Computed values

formula & space group & case & theory & remark & result \\
\hline
WTi$_2$SnS$_8$ & No. 12 & under uniaxial strain of -1% in the [001] direction & vdW-DF-cx & - & electronic density of states near the Fermi level (within about 0.4 eV) 0.385 states/eV per atom \\
MgCu$_2$O$_3$ & No. 99 & P = 3 GPa & r2SCAN+rVV10 & doubtful & electronic density of states near the Fermi level (within about 0.4 eV) 0.301 states/eV per atom \\
CoNiSi4 & C2/m & +1% biaxial strain in the (001) plane & LDA & doubtful: the average over energy may be far from the value at the Fermi level itself, and can even change the other way & electronic density of states near the Fermi level (within about 0.4 eV) 0.185 states/eV per atom \\
tetragonal Nb$_5$Ge$_3$ & - & (001) plane strained biaxially by +1% & PBE & - & electronic density of states near the Fermi level (within about 0.4 eV) 0.460 states/eV per atom; E$_{strained}$ − E$_{unstrained}$ 3.544 meV atom⁻¹; mean in-plane stress σ$_∥$ (positive = tensile) 3.327 GPa \\
Fe4Pt5Ni7 & P-4m2 & - & PBEsol & - & electronic density of states near the Fermi level (within about 0.4 eV) 0.901 states/eV per atom; spin polarization P close to the Fermi level -51.54 %; largest single-site spin moment (m$_{max}$) 3.027 Bohr magnetons \\
TaNbN2 & P-6 & - & LAK & - & electronic density of states near the Fermi level (within about 0.4 eV) 0.100 states/eV per atom \\
La$_2$Ag$_{17}$ & No. 166 & with the lattice vectors of La$_2$Zn$_{17}$ & r2SCAN & - & electronic density of states near the Fermi level (within about 0.4 eV) 0.415 states/eV per atom \\
Sc$_2$NbVAl$_4$Sb$_4$ & No. 21 & (010) plane strained biaxially by +1.6% & PBEsol & - & electronic density of states near the Fermi level (within about 0.4 eV) 0.549 states/eV per atom; E$_{strained}$ − E$_{unstrained}$ 6.003 meV atom⁻¹; mean in-plane stress σ$_∥$ (positive = tensile) 3.122 GPa \\
Ta$_4$RuS$_8$ & No. 164 & (0001) plane strained biaxially by +3% & revPBE & - & electronic density of states near the Fermi level (within about 0.4 eV) 0.473 states/eV per atom \\
Ba2LaCu3O7 & Pmmm & - & r2SCAN & doubtful & electronic density of states near the Fermi level (within about 0.4 eV) 0.290 states/eV per atom \\
Hf$_2$TiNb$_3$N$_6$ & No. 156 & +3% axial strain along [11-20] at fixed cross-section & PBEsol & - & electronic density of states near the Fermi level (within about 0.4 eV) 0.405 states/eV per atom \\
Pd2As & Cmc21 & +1.5% biaxial strain in the (001) plane, other dimensions held & r2SCAN & - & electronic density of states near the Fermi level (within about 0.4 eV) 0.369 states/eV per atom; E$_{strained}$ − E$_{unstrained}$ 5.091 meV atom⁻¹; mean in-plane stress σ$_∥$ (positive = tensile) 3.459 GPa \\
NiZn$_5$O$_6$ & No. 156 & (0001) plane strained biaxially by +1% & PBEsol & - & electronic density of states near the Fermi level (within about 0.4 eV) 0.175 states/eV per atom; spin polarization P close to the Fermi level -74.19 %; largest single-site spin moment (m$_{max}$) 1.529 Bohr magnetons; E$_{strained}$ − E$_{unstrained}$ 1.077 meV atom⁻¹; mean in-plane stress σ$_∥$ (positive = tensile) 1.713 GPa \\
Ta4Co6RhCu & Cm & at 3 GPa & PBEsol & - & electronic density of states near the Fermi level (within about 0.4 eV) 1.260 states/eV per atom; spin polarization P close to the Fermi level -7.65 %; largest single-site spin moment (m$_{max}$) 0.846 Bohr magnetons \\
ReMoO$_6$ & No. 191 & - & r2SCAN & - & electronic density of states near the Fermi level (within about 0.4 eV) 0.230 states/eV per atom \\
Ta2MoCo9 & R3m & +1.6% biaxial strain in the (0001) plane & PBEsol & - & electronic density of states near the Fermi level (within about 0.4 eV) 1.015 states/eV per atom; mean in-plane stress σ$_∥$ (positive = tensile) 8.338 GPa \\
Ag$_2$InGaTe$_4$ & No. 40 & (001) plane strained biaxially by -1% & PBE & - & electronic density of states near the Fermi level (within about 0.4 eV) 0.192 states/eV per atom; E$_{strained}$ − E$_{unstrained}$ 0.790 meV atom⁻¹; mean in-plane stress σ$_∥$ (positive = tensile) -0.374 GPa \\
Ta$_4$WTi$_2$C$_7$ & No. 8 & - & AM05 & - & electronic density of states near the Fermi level (within about 0.4 eV) 0.315 states/eV per atom \\
CdGe$_2$ZnS$_4$ & No. 99 & P = 3 GPa & rev-vdW-DF2 & - & electronic density of states near the Fermi level (within about 0.4 eV) 0.275 states/eV per atom \\
Mo$_2$V$_2$S$_5$Se$_3$ & No. 156 & under uniaxial strain of +1.6% in the [1-100] direction & PBE+D3(BJ) & - & electronic density of states near the Fermi level (within about 0.4 eV) 0.270 states/eV per atom; spin polarization P close to the Fermi level -19.44 %; largest single-site spin moment (m$_{max}$) 0.786 Bohr magnetons; E$_{strained}$ − E$_{unstrained}$ 2.403 meV atom⁻¹; tension-positive uniaxial stress 2.734 GPa \\
TaNbMo2C2 & P3m1 & P3m1 order with 40% unlike pairs & LDA & - & electronic density of states near the Fermi level (within about 0.4 eV) 0.368 states/eV per atom \\
Mg$_{10}$ZnPb & No. 189 & (0001) plane strained biaxially by +1.5% & PBEsol & - & electronic density of states near the Fermi level (within about 0.4 eV) 0.385 states/eV per atom; E$_{strained}$ − E$_{unstrained}$ 1.690 meV atom⁻¹; mean in-plane stress σ$_∥$ (positive = tensile) 1.018 GPa \\
HfTi$_3$Nb$_2$N$_6$ & No. 156 & P = 2 GPa & WC & - & electronic density of states near the Fermi level (within about 0.4 eV) 0.411 states/eV per atom \\
SrSnSb & No. 146 & - & AM05 & - & electronic density of states near the Fermi level (within about 0.4 eV) 0.427 states/eV per atom \\